Simulation summary

Rb2WF4Cl2 (#12)
functional: PET-MAD-S 1.6 (machine-learned potential)
remark: without LO-TO splitting
top optical phonon: 602 cm-1

Ba3Ag4Sn2 (C2/m)
functional: PBEsol
remark: without LO-TO splitting
top optical phonon: 167 cm-1

IrNi5 (#38)
functional: PBEsol
remark: without LO-TO splitting
top optical phonon: 284 cm-1

PtPd3Cu3 (#148)
functional: SevenNet-l3i5 (machine-learned potential)
remark: without LO-TO splitting
top optical phonon: 230 cm-1

RuCoNiAl (#119)
functional: MACE-MPA-0 (machine-learned potential)
remark: without LO-TO splitting
top optical phonon: 284 cm-1

AuIn8Bi2 (#12)
functional: PBEsol
remark: without LO-TO splitting
top optical phonon: 147 cm-1

Ta5Ni8 (R-3m)
functional: MACE-MPA-0 (machine-learned potential)
remark: without LO-TO splitting
top optical phonon: 328 cm-1

Mg3Hf3Zr (#176)
functional: PET-MAD-S 1.6 (machine-learned potential)
remark: without LO-TO splitting
top optical phonon: 264 cm-1

CuSnBiSe3 (P21/m)
functional: PBEsol
remark: without LO-TO splitting
top optical phonon: 174 cm-1

Ga3Al2SbN3As3 (#157)
functional: PBEsol
remark: without LO-TO splitting
top optical phonon: 635 cm-1

Cs3IrH6 (#225)
functional: PBEsol
remark: without LO-TO splitting
top optical phonon: 2048 cm-1

FeCo4 (#164)
functional: PET-OMat-S (machine-learned potential)
remark: without LO-TO splitting
top optical phonon: 270 cm-1

SrPd2GaSn (P4/nmm)
functional: PET-MAD-S 1.6 (machine-learned potential)
remark: without LO-TO splitting
top optical phonon: 186 cm-1

Al2Si2P3Br3 (#157)
functional: PET-OMAD-S+D3(BJ) (machine-learned potential)
remark: without LO-TO splitting
top optical phonon: 574 cm-1

Ca4AuAgN2 (Amm2)
functional: SevenNet-l3i5+D3(BJ) (machine-learned potential)
remark: without LO-TO splitting
top optical phonon: 429 cm-1

Ni2Se3S (#12)
functional: rVV10
remark: without LO-TO splitting
top optical phonon: 290 cm-1

Ag2SnSe2Te (Cmc21)
functional: PBEsol
remark: without LO-TO splitting
top optical phonon: 233 cm-1

CuPd6AuSn4 (P-3m1)
functional: MACE-MPA-0 (machine-learned potential)
remark: without LO-TO splitting
top optical phonon: 157 cm-1

Hf3Ti2In (Cmmm)
functional: PBEsol
remark: without LO-TO splitting
top optical phonon: 221 cm-1

Y3PtGa3Sn2 (P-62m)
functional: PBEsol
remark: without LO-TO splitting
top optical phonon: 198 cm-1

LaIrAl (#62)
functional: PBEsol
remark: without LO-TO splitting
top optical phonon: 287 cm-1

Rh2Ni (P-3m1)
functional: MACE-MPA-0 (machine-learned potential)
remark: without LO-TO splitting
top optical phonon: 259 cm-1

FrAlGe (#129)
functional: PET-MAD-S 1.6 (machine-learned potential)
remark: doubtful: it relaxed to a cell whose proportions differ from the given one's by over 8%; without LO-TO splitting
top optical phonon: 312 cm-1

CaRhSb2 (#160)
functional: PET-OMat-S (machine-learned potential)
remark: without LO-TO splitting
top optical phonon: 188 cm-1